First-principles data

## Cu$_3$PdO$_6$ (P2/m)
r2SCAN results
remark: the magnetic order is undecided
largest local moment: 0.76 μB
J$_s$: 0.28 T
absolute DOS spin polarization at E$_F$: 39 %

## BCo2Fe2Sm (Cmm2)
r2SCAN results
remark: 4f moments left out
largest local moment: 2.90 μB
J$_s$: 0.00 T
absolute DOS spin polarization at E$_F$: 0.00 %
min(E$_{non}$-FM) − E$_{FM}$: -14 meV per magnetic atom
lab value: BCo2Fe2Sm (CeCo4B type, P6/mmm): saturation magnetisation = 0.891 T (4.2 K)

## Mg$_2$Nb$_2$VO$_8$ (C2/c)
r2SCAN results
largest local moment: 2.05 μB
J$_s$: 0.00 T
min(E$_{non}$-FM) − E$_{FM}$: -50 meV per magnetic atom

## U$_8$NbSb$_8$Te$_7$ (I4mm)
r²SCAN+rVV10 results
remark: the magnetic order is undecided
largest local moment: 2.77 μB
J$_s$: 0.35 T
absolute DOS spin polarization at E$_F$: 58 %
min(E$_{non}$-FM) − E$_{FM}$: -3 meV per magnetic atom

## TiIn$_{23}$Al$_8$P$_{32}$ (P$\bar{4}$2m)
r²SCANh results
remark: the magnetic order is undecided
largest local moment: 0.78 μB
J$_s$: 0.01 T

## TiV$_2$Se$_4$ (C2/m)
r2SCAN results
largest local moment: 2.10 μB
J$_s$: 0.00 T
min(E$_{non}$-FM) − E$_{FM}$: -87 meV per magnetic atom

## AgZn$_7$Ni$_8$O$_{16}$ (R$\bar{3}$m)
r²SCAN+U results
remark: the magnetic order is undecided
largest local moment: 1.69 μB
J$_s$: 0.11 T
absolute DOS spin polarization at E$_F$: 100 %
min(E$_{non}$-FM) − E$_{FM}$: -3 meV per magnetic atom

## sodium iron double molybdate (C2/c)
r²SCAN+U results
largest local moment: 4.02 μB
J$_s$: 0.00 T
min(E$_{non}$-FM) − E$_{FM}$: -4 meV per magnetic atom

## Mn$_2$Ga$_2$S$_5$ (P$\bar{3}$m1)
r²SCAN+U+rVV10 results
largest local moment: 4.38 μB
J$_s$: 0.00 T
min(E$_{non}$-FM) − E$_{FM}$: -30 meV per magnetic atom

## Ba2CoSi2O7 (P-421m)
HSE06 results
largest local moment: 2.55 μB
J$_s$: 0.00 T
min(E$_{non}$-FM) − E$_{FM}$: -3 meV per magnetic atom

## Ca$_2$IrO$_4$ (P$\bar{6}$2m)
r2SCAN results
remark: the magnetic order is undecided
largest local moment: 0.45 μB
J$_s$: 0.05 T
absolute DOS spin polarization at E$_F$: 41 %
min(E$_{non}$-FM) − E$_{FM}$: -4 meV per magnetic atom

## Ba$_7$La$_{16}$Cu$_4$Pt$_4$VO$_{40}$ (C2)
r²SCAN+U results
remark: the magnetic order is undecided
largest local moment: 2.10 μB
J$_s$: 0.01 T
min(E$_{non}$-FM) − E$_{FM}$: -15 meV per magnetic atom